Simulation summary

Task: estimate the DFT (PBE) result for KNa2AuO (space group P4/mmm, #123).
Answer: shear modulus (Hill average) 18.65 GPa, Young's modulus (Hill average) 46.17 GPa and highest zone-centre vibration of the computed cell 332.8 cm⁻¹

Q: What does GFN1-xTB (tight binding) give for Al4P2AsSb (space group Pmm2, #25)?
A: The shear modulus (Hill average) is 28.22 GPa, the Young's modulus (Hill average) is 74.51 GPa, the highest zone-centre vibration of the computed cell is 409.2 cm⁻¹, the Poisson's ratio (Hill average) is 0.320, the Vickers hardness (empirical estimate) is 4.261 GPa and the longitudinal speed of sound in a polycrystal is 5.579 km/s.

Q: What does rigid-ion Morse (force field) give for Ba2SrCaTi4O12 (space group I4/mmm)?
A: The shear modulus (Hill average) is 88.42 GPa, the Young's modulus (Hill average) is 225.5 GPa, the highest zone-centre vibration of the computed cell is 736.0 cm⁻¹, the Poisson's ratio (Hill average) is 0.275, the longitudinal speed of sound in a polycrystal is 7.324 km/s and the transverse speed of sound in a polycrystal is 4.080 km/s.

Task: estimate the DFT (PBEsol) result for Pt3S2Se4 (space group C2/m) (remark: doubtful).
Answer: shear modulus (Hill average) 31.00 GPa, Young's modulus (Hill average) 77.98 GPa, Poisson's ratio (Hill average) 0.258, longitudinal speed of sound in a polycrystal 3.193 km/s, transverse speed of sound in a polycrystal 1.824 km/s and elastic Debye temperature 225.7 K